Calculated properties

crystal & case & method & remark & share of the conduction band edge on Cl [%] & spin splitting of the conduction band edge (minority minus majority) [eV] \\
\hline
2H-WS$_2$ (space group P63/mmc) with Cl replacing 1.56% of the S atoms (5.7×10²⁰ cm⁻³) & bulk layered crystal, periodic array of neutral dopants, at the undoped r2SCAN+rVV10 lattice, site symmetry m, no spin-orbit coupling & TASK on r2SCAN+rVV10 geometries & not checked against measurements; another form is close in energy, and other methods may prefer it & 1.7 & -0.001 \\